* Mn$_5$C$_3$ [I4/mcm], constrained to the Mn$_5$B$_3$ lattice: DFT (PBEsol) (remark: doubtful: a control may not isolate what it is meant to, or may not be quite as described) shear modulus (Hill average) 39.24 GPa, Young's modulus (Hill average) 105.7 GPa, elastic constant C11 235.7 GPa, elastic constant C12 36.76 GPa, elastic constant C13 182.7 GPa, elastic constant C33 257.2 GPa
* MgPb2SnS4 [C2/m]: r2SCAN meta-GGA (remark: doubtful) mean electronic relative permittivity 11.88, long-wavelength refractive index (mean over directions) 3.446
* Ta4Ir5P5 [I-4]: DFT (PBEsol) volume 17.6 Å³ per atom
* MgBeSi$_2$P$_4$ [I-4]: DFT (PBEsol) (remark: doubtful) static dielectric constant 11.4
* Na$_2$ScTiS$_4$ [P2/m]: SevenNet-0 (machine-learned potential) formation energy -1.55 eV per atom
* CdHg2SSe2 [Imm2]: MACE-MPA-0 (machine-learned potential) bulk modulus 41 GPa
* VRuCrPt [Pmmm]: r2SCAN meta-GGA density 12.44 g/cm³, mean distance to the nearest neighbour 2.643 Å, lattice constant a 3.666 Å, lattice constant b 3.808 Å, lattice constant c 3.815 Å, mean distance from the Cr site to its 12 nearest neighbours 2.661 Å
* Ba$_3$SnHf$_2$O$_9$ [P4/mmm], at p = 1.5 GPa: r2SCAN meta-GGA calculated smallest direct gap 3.729 eV
* MgP$_4$O$_8$ [P-1]: r2SCANh calculated band gap 1.66 eV
* LaPdSn2 [Pnma]: r2SCAN meta-GGA density 8.155 g/cm³, mean distance to the nearest neighbour 2.835 Å, lattice constant a 8.511 Å, lattice constant b 7.448 Å, lattice constant c 6.203 Å, mean distance from the La site to its 17 nearest neighbours 3.616 Å
* InGa5Te3Se3 [Cm], at 1.5 GPa: HSEsol calculated band gap 1.45 eV
* SrCa$_3$Au$_4$ [P3m1]: DFT (PBEsol) density of states within about 0.2 eV of the Fermi level 0.545 states/eV per atom, shear modulus (Hill average) 8.48 GPa, Young's modulus (Hill average) 23.17 GPa, elastic constant C11 74.21 GPa, elastic constant C12 58.60 GPa, elastic constant C13 19.61 GPa
* LaYMn$_2$Al$_6$ [Fm-3m]: mBEEF formation energy -0.23 eV per atom
* LiSr$_2$AgO$_4$ [P4/mmm]: DFT (PBEsol) formation energy -1.90 eV per atom
* C10H12Br2CuN4O2 [P-1]: PET-OMat-S+D3(BJ) (machine-learned potential) lowest optical phonon at the zone centre (negative if imaginary) 11.89 cm⁻¹
* Y$_2$In$_4$O$_9$ [Cm], biaxially strained by -1% in the (001) plane: HSE06 hybrid DFT calculated band gap 3.17 eV